First-principles data

N vacancy near the Si₃N₄/polar-GaN interfaces, a-Si₃N₄/GaN(0001̄) N-face, interface 2, 1.4 Å into the a-Si₃N₄, site bonded to 3 Si / r2SCAN (remark: one site in one model; shallow levels aren't counted) / stable charge with the Fermi level at the VBM of GaN: 1 e / stable charge with the Fermi level at the CBM of GaN: -1 e
a Ga dangling bond (backed by three N) near the interface of SiO2 on the polar faces of GaN, 0.7 Å into the GaN from interface 1, the Ga face, (0001), of GaN against SiO2 / r2SCAN (remark: one site in one model; shallow levels aren't counted) / stable charge with the Fermi level at the VBM of GaN: 1 e / stable charge with the Fermi level at the CBM of GaN: 0.00 e
Ga vacancy near the interface of Al2O3 on GaN(0001), 4.2 Å into the GaN from interface 2 (N-face (0001̄) GaN against Al₂O₃), site bonded to 4 N / r2SCAN (remark: one site in one model; shallow levels aren't counted; the defect moves or rebonds away from this site; includes a wider rearrangement of the stack) / stable charge with the Fermi level at the VBM of GaN: 3 e / stable charge with the Fermi level at the CBM of GaN: -3 e